Calculated properties

At the r²SCAN level, La2ScPt4Ge3 (P-4m2) shows an EFG asymmetry parameter η at the La site of 0.16.
At the r²SCAN level, AgPdIrO4 (Imma) shows an EFG asymmetry parameter η at the Ag site of 0.29, a zz component of the Ir electric-field-gradient tensor in its principal axis system of 26.7 ×10²¹ V/m², an EFG asymmetry parameter η at the Ir site of 0.80, a magnitude of the Ir quadrupole coupling constant of 527 MHz and a highest zero-field quadrupole resonance frequency of the Ir nuclei of 291 MHz.
At the r²SCAN level, LaMg5Ir2 (Immm) shows an EFG asymmetry parameter η at the La site of 0.30, a zz component of the Ir electric-field-gradient tensor in its principal axis system of -11.0 ×10²¹ V/m² and an EFG asymmetry parameter η at the Ir site of 0.03.
At the r²SCAN level, Sc2Co3Si5 (C2/c) shows an EFG asymmetry parameter η at the Sc site of 0.88, a magnitude of the Sc quadrupole coupling constant of 5.43 MHz and a highest zero-field quadrupole resonance frequency of the Sc nuclei of 1.07 MHz.
At the r²SCAN level, Hf2PtAl3 (R-3m) shows an EFG asymmetry parameter η at the Al site of 0.78.
At the r²SCAN level, MnIr2 (Pnma) shows an EFG asymmetry parameter η at the Mn site of 0.08.
At the r²SCAN level, LaPt2Zn4 (P42/mnm) shows an EFG asymmetry parameter η at the La site of 0.06, a zz component of the Pt electric-field-gradient tensor in its principal axis system of 34.5 ×10²¹ V/m² and an EFG asymmetry parameter η at the Pt site of 0.09.
At the r2SCAN+rVV10 level, RbLi2Au2Sb2 (R-3m) shows an EFG asymmetry parameter η at the Au site of 0.00, a magnitude of the Au quadrupole coupling constant of 311 MHz and a highest zero-field quadrupole resonance frequency of the Au nuclei of 156 MHz.
According to r²SCAN, Pd4Pt4Ga (I4/mmm) has an EFG asymmetry parameter η at the Pd site of 0.81, a zz component of the Pt electric-field-gradient tensor in its principal axis system of -1.07 ×10²¹ V/m² and an EFG asymmetry parameter η at the Pt site of 0.99.
According to r²SCAN, MgCuAu2 (P4/mmm) has an EFG asymmetry parameter η at the Au site of 0.00, a magnitude of the Au quadrupole coupling constant of 75.2 MHz and a highest zero-field quadrupole resonance frequency of the Au nuclei of 37.6 MHz.
At the r²SCAN level, TaNiPt (Ama2) shows an EFG asymmetry parameter η at the Ta site of 0.16.
According to r²SCAN, La2Rh4AuAs3 (P-4m2) has an EFG asymmetry parameter η at the La site of 0.19, a zz component of the Au electric-field-gradient tensor in its principal axis system of 3.40 ×10²¹ V/m² and an EFG asymmetry parameter η at the Au site of 0.00.
According to r²SCAN, Ti2FeCoIr2In2 (P-4m2) has an EFG asymmetry parameter η at the Co site of 0.34.
According to r²SCAN, HfPdAu4 (C2/m) has an EFG asymmetry parameter η at the Hf site of 0.02.
At the r²SCAN level, K2RaIrO4 (I-4m2) shows an EFG asymmetry parameter η at the O site of 0.07.
According to r²SCAN, LaAu2Ga3 (C2/m) has an EFG asymmetry parameter η at the La site of 0.02.
At the r²SCAN level, WRuIr2 (Ama2) shows an EFG asymmetry parameter η at the W site of 0.19.
According to r²SCAN, LaPtZn4 (Pmma) has an EFG asymmetry parameter η at the La site of 0.25, a zz component of the Pt electric-field-gradient tensor in its principal axis system of 15.5 ×10²¹ V/m² and an EFG asymmetry parameter η at the Pt site of 0.37.
At the r²SCAN level, FeRhIr2 (Pmm2) shows an EFG asymmetry parameter η at the Fe site of 0.17 and an EFG asymmetry parameter η at the Rh site of 0.52.
According to r²SCAN, PdPt2Cu (Imma) has an EFG asymmetry parameter η at the Pd site of 0.81.
At the r²SCAN level, Hf3Ir5B2 (P4/mbm) shows an EFG asymmetry parameter η at the B site of 0.07.
According to r²SCAN, VMoPt4 (Pmmm) has an EFG asymmetry parameter η at the Mo site of 0.31.
According to r²SCAN, Mg2Pt5ZnSi2 (P4/mbm) has an EFG asymmetry parameter η at the Si site of 0.23.
According to r²SCAN, MoPtSi (Pnma) has an EFG asymmetry parameter η at the Si site of 0.00.